Simulation summary

compound & symmetry & system & functional & remark & net spin magnetisation per cell [Bohr magnetons] & maximum site-projected spin moment [Bohr magnetons] \\
\hline
BaLa2O4 & Fd-3m & rubidium-for-barium substitution (RbBa), 1/4 substitution & r2SCAN meta-GGA & doubtful: the moment doesn't fit the electron count, so bands are partly filled on this k-mesh & 0.774 & 0.103 \\
Sr2SnSe4 & Ama2 & Bi substituting for Se (4-fold site), 1 in 16 & BLYP & - & 1 & 0.391 \\
dolomite-type MnB2SnO6 & - & silicon-for-boron substitution (SiB), 1/8 substitution & r2SCAN meta-GGA & - & 19 & 4.396 \\
LaGe2NbO8 & I-4 & strontium-for-lanthanum substitution (SrLa), 1/4 substitution & r2SCAN meta-GGA & doubtful: the moment doesn't fit the electron count, so bands are partly filled on this k-mesh & 0.543 & 0.034 \\
Ba2MgRuO6 & Fm-3m & tin-for-magnesium substitution (SnMg), 1/4 substitution & HSE06 hybrid DFT & not the ground state & 10 & 1.748 \\
wurtzite-derived MgGeN2 & - & palladium-for-germanium substitution (PdGe), 1/8 substitution & DFT-LDA & - & 2 & 0.740 \\
rock-salt BaO & Fm-3m & silicon-for-oxygen substitution (SiO), 1/27 substitution & DFT (PBEsol) & - & 2 & 0.987 \\
LuMoO4 & C2/c & lanthanum-for-lutetium substitution (LaLu), 1/4 substitution & HSE06 hybrid DFT & - & 4 & 0.568 \\
YLuSc2O6 & R3 & neutral vacancy on the yttrium sublattice (VY), cell size N_atoms = 40 & DFT (PBEsol) & - & 3 & 0.388 \\
ZrSSe & Pm & tantalum-for-zirconium substitution (TaZr) (next to 4 S and 2 Se), 1/8 substitution & BEEF-vdW & doubtful: the moment doesn't fit the electron count, so bands are partly filled on this k-mesh & 0.777 & 0.294 \\
MgAuF5 & P-1 & neutral vacancy on the fluorine sublattice (VF) (site 2 of 3), cell size N_atoms = 28 & DFT (PBEsol) & - & 1 & 0.438 \\
Ba2SH2 & P-3m1 & arsenic-for-sulfur substitution (AsS), 1/6 substitution & DFT-LDA & - & 0.941 & 0.291 \\